{"compound": "IrTaO4", "space_group": "I41md", "method": "r2SCAN meta-GGA", "elastic shear modulus [GPa]": 88, "Young's modulus [GPa]": 236}
{"compound": "KBC7", "space_group": "Pm, no. 6", "method": "r2SCAN meta-GGA", "elastic shear modulus [GPa]": 68, "Young's modulus [GPa]": 165}
{"compound": "Ti2Si2O7", "space_group": "C2/m, no. 12", "method": "r2SCAN+U", "calculated bandgap energy [eV]": 2.05}
{"compound": "Zn4P6N12S", "space_group": "I-43m, no. 217", "method": "r2SCAN meta-GGA", "formation energy from the elements [eV/atom]": -0.69}
{"compound": "AgPS3", "space_group": "C2/m", "method": "r2SCAN+rVV10", "calculated density [g/cm³]": 3.72, "formation energy ΔEcp relative to the most competing phases [meV per atom]": -1, "E_coh [eV/atom]": 3.43}
{"compound": "Tl2SiSe3", "space_group": "P-1", "method": "r2SCAN+rVV10", "calculated density [g/cm³]": 6.53, "formation energy ΔEcp relative to the most competing phases [meV per atom]": -7, "E_coh [eV/atom]": 3.49, "measured": "density 6.49 g/cm³ (triclinic, X-ray density)"}
{"compound": "Ni7O8", "space_group": "Fm-3m", "method": "r2SCAN+U", "maximum local magnetic moment [μ_B]": 1.66, "saturation magnetisation μ_0M_s [T]": 0.00, "energy of the lowest non-ferromagnetic order relative to the ferromagnetic state [meV per magnetic atom]": -106.6}
{"compound": "NiPt3", "space_group": "R-3m, no. 166", "method": "r2SCAN meta-GGA", "maximum local magnetic moment [μ_B]": 1.14, "saturation magnetisation μ_0M_s [T]": 0.00, "abs(P(EF)) [%]": 0.00, "energy of the lowest non-ferromagnetic order relative to the ferromagnetic state [meV per magnetic atom]": -21}
{"compound": "PdSiSe3", "space_group": "P4/m, no. 83", "method": "rev-vdW-DF2", "formation energy from the elements [eV/atom]": -0.34}
{"compound": "(NH4)2ThW6(HS3)2(S2)4S2Cl12", "space_group": "P-1", "method": "HSE06+D3", "net magnetic moment μ [μB per atom]": 0.00}
{"compound": "PtCOI2", "space_group": "C2/c, no. 15", "method": "r2SCAN+rVV10", "calculated density [g/cm³]": 5.59, "formation energy ΔEcp relative to the most competing phases [meV per atom]": 115, "E_coh [eV/atom]": 4.30}
{"compound": "Zr6In4C3H2", "space_group": "P-3m1, no. 164", "method": "r2SCAN meta-GGA", "V/N [Å³ per atom]": 17.0}
{"compound": "Ag35Se", "space_group": "P-6m2", "method": "r2SCAN meta-GGA", "formation energy from the elements [eV/atom]": 0.01}
{"compound": "TiPt5Si", "space_group": "Cm, no. 8", "method": "r2SCAN meta-GGA", "net magnetic moment μ [μB per atom]": 0.00}
{"compound": "Zr32O9N27", "space_group": "P31m, no. 157", "method": "r2SCAN meta-GGA", "calculated density [g/cm³]": 6.70, "formation energy ΔEcp relative to the most competing phases [meV per atom]": 132, "E_coh [eV/atom]": 7.12, "N(EF) [per eV per atom]": 0.18}
{"compound": "Cd16S15", "space_group": "I-43m, no. 217", "method": "r2SCAN+rVV10", "elastic shear modulus [GPa]": 16, "Young's modulus [GPa]": 44}